DFT results

- Mo native oxide, modeled as a-MoO3 with 4.1 OH/nm², (cyclopentadienyl)tris(dimethylamido)hafnium adsorbed, 1.46 nm² supercell: transition-state theory on HSE06-D3(BJ)//r2SCAN+rVV10 (remark: not checked against measurements; an electron probably moves on adsorption; its electronic state is in doubt; one patch of a glass that a learned potential made) kB T² d ln k_des/dT for molecular desorption at 250 °C 1.37 eV, log10 of the rate constant for non-dissociative desorption in s⁻¹ at 150 °C 4.5, log10 of the rate constant for non-dissociative desorption in s⁻¹ at 250 °C 7.6, log10 of the rate constant for non-dissociative desorption in s⁻¹ at 350 °C 9.7, log10 of the rate constant for non-dissociative desorption in s⁻¹ at 450 °C 11.2
- substrate-free film with 6 layers of cations cut parallel to (100) from a theta-phase Al2O3 crystal (C2/m), indexed on a 11.8 × 2.9 × 5.6 Å cell, 2×1 cell, with 2 × (O replaced by 2 F) on each face per 33 Å² cell: one-shot HSE06 on r2SCAN+rVV10 orbitals and geometries (remark: not checked against measurements; the k-mesh can miss a band edge) ionization energy averaged over both surfaces 9.80 eV, mean electron affinity of the two faces 3.27 eV, calculated electronic band gap (counting any surface states) 6.5 eV
- ZnInGaO4 (indium gallium zinc oxide) [R3m, #160], W substituting for Ga (W_Ga), modeled as ordered, q = +3 defects at 1E20/cm³, no phonon scattering by electrons or holes: r2SCAN + T-matrix and Boltzmann transport (remark: this method missed its lab check on dopants that give free carriers; the defect's scattering is probably a little low; the real, disordered material conducts heat much less well) κL (⊥ c, 300 K) 18.6 W m-1 K-1, lattice contribution to the thermal conductivity in the c direction at 300 K 15.7 W m-1 K-1
- Ru_S defect in a free-standing 2H-WS2 monolayer: r2SCAN+rVV10 equilibrium charge state at midgap 0.00 e
- V_O in a-In-Zn-O (In:Zn = 1:2), sample-averaged: HSE06 hybrid DFT (remark: a learned potential made the glass; not checked against measurements; the RPA puts such levels lower in energy; some of its traps are shallow in r2SCAN, and may ionise in a larger cell) energy of the conduction band minimum relative to the (+2/0) transition level, between each charge state's most favourable site -0.40 eV
- the gas-phase reaction Co(allyl)(CO)3 → Co(allyl)(CO)2 + CO: a collision-limit estimate on ωB97M-V//PBE0-D3(BJ) (remark: not checked against measurements) common logarithm of an upper bound on the high-pressure-limit rate constant in s⁻¹ at 200 °C 8.7, common logarithm of an upper bound on the high-pressure-limit rate constant in s⁻¹ at 300 °C 10.3, common logarithm of an upper bound on the high-pressure-limit rate constant in s⁻¹ at 400 °C 11.4
- CoSi2 (cobalt disilicide) [Fm-3m, #225], free-standing 1.64 nm diameter [100] nanowire, wire stoichiometry Co30Si60, 90 atoms in the 1D unit cell: r2SCAN meta-GGA (remark: partly reconstructed from the ideal cut) N(EF) 0.388 states/(eV atom)
- one Mo atom on free-standing monolayer h-BN with a divacancy: HSE06+rVV10 on r2SCAN+rVV10 geometries (remark: the same calculation in r2SCAN+rVV10 missed its lab check) −ΔE_ads at the most stable site, relative to the free atom 7.77 eV, relative energy of the permeation transition state (reference: isolated atom) -6.56 eV, energy relative to an adatom on the pristine sheet at its deepest site -7.54 eV, energy of the penetration transition state referenced to the adatom on the pristine sheet -6.33 eV